DFT results

| compound | space group | case | method | remark | result |
|---|---|---|---|---|---|
| tetragonal hafnia(100) surface | - | d_slab = 7.2 Å | WC | doubtful: it includes the strain energy of another functional's geometry | surface formation energy 1.25 J/m^2 |
| spinel CdCr2Se4 | Fd-3m | neutral Se interstitial, 28-atom cell | rSCAN | - | net spin magnetic moment per cell 24 μ_B; maximum site-projected spin moment 3.153 μ_B |
| tantalum niobium nitride Ta₅NbN₆ | P6̄2m | (101̄0) face, d_slab = 9.0 Å | r²SCAN | - | surface formation energy 3.33 J/m^2 |
| Ca4SeO3 | Pm-3m | - | MACE-MPA-0 (machine-learned potential) | doubtful: the cell and its end members may not have kept one structure | formation energy referenced to the Fm3̄m phases of CaSe and CaO 367.8 meV per atom |
| Y5Si3 | P63/mcm | Bi substituting for Si, 8.33% Bi | r²SCAN | - | average DOS within approximately ±0.4 eV of the Fermi level 0.566 states/eV per atom |
| BiSbSeTe₂ | P1 | V(Te)× (next to 3 Bi and 3 Sb), 30 atoms per supercell, pure elements as reference | r²SCAN | doubtful: it includes the strain energy of another functional's geometry | formation enthalpy 1.33 eV |
| thenardite (sodium sulphate) | - | N(O), substituted fraction x = 1/16 | LDA | - | calculated largest eigenvalue gap in the neighborhood of the Fermi level 3.691 eV; calculated HOMO-LUMO gap 0.344 eV |
| intermetallic MnFe₃Co₂Ni₁₀ | P4mm | middle impurity pair | LDA | - | average DOS within approximately ±0.4 eV of the Fermi level 1.076 states/eV per atom; spin polarization ratio near the Fermi energy -25.33 %; net spin magnetic moment per cell 19.45 μ_B; maximum site-projected spin moment 2.734 μ_B |
| intermetallic NiFe | - | (110)-oriented slab, film thickness ~9 Å, {100}-oriented with respect to the parent cubic axes | optB86b-vdW | - | average DOS within approximately ±0.2 eV of the Fermi level 0.969 states/eV per atom; spin polarization ratio near the Fermi energy -60.07 %; maximum site-projected spin moment 2.948 μ_B |
| ordered Cd₀.₅Zn₀.₅O(010) surface | Pmc2₁ | d_slab = 6.1 Å | GGA-PBE | - | E_vac − E_VBM 5.84 eV |
| SnPtS₂Se₂ | Pm | freestanding sheet, layer number N = 1 | PBE+D3(BJ) | - | electron effective mass 0.46 m₀ |
| PtGe₂ (platinum digermanide) | - | (010)-oriented slab, thickness ≈ 12 Å | GGA-PBEsol | - | a 2.920 Å; b-axis lattice constant 5.780 Å; average nearest-neighbor distance 2.476 Å; thickness between the outermost atoms 10.68 Å |
| vanadium molybdenum niobium oxide VMo₂NbO₈ | Cmm2 | - | WC | - | average DOS within approximately ±0.4 eV of the Fermi level 0.460 states/eV per atom |
| MoSe₂ (molybdenum diselenide) | - | freestanding sheet | PW91 | - | conduction band minimum below the vacuum level 4.09 eV |
| β-Ti₃Au | - | In(Au), substituted fraction x = 1/8 | PET-MAD-S 1.6 (machine-learned potential) | - | ΔE_sub 0.97 eV |
| SrCaPBr(110) surface | P4/mmm | d_slab = 12.3 Å | GGA-PBEsol | - | E_vac − E_VBM 3.32 eV |